Computed values

We ran r2SCAN on cubic aluminium arsenide (AlAs) (space group F-43m, No. 216) (under a constant hydrostatic pressure of 8 GPa, in shear on (111) along [11-2], other stresses relaxed, stress and strain counted from the hydrostatic state) and found that its Al-As bond length (most elongated bond of this type) under a shear strain of 17.5% is 2.406 Å, its Al-As bond length (most elongated bond of this type) under a shear strain of 21% is 2.410 Å, its Al-As bond length (most elongated bond of this type) under a shear strain of 24.5% is 2.415 Å, its Al-As bond length (most elongated bond of this type) under a shear strain of 28% is 2.420 Å, its Al-As bond length (most elongated bond of this type) under a shear strain of 31.5% is 2.425 Å and its Al-As bond length (most elongated bond of this type) under a shear strain of 35% is 2.430 Å.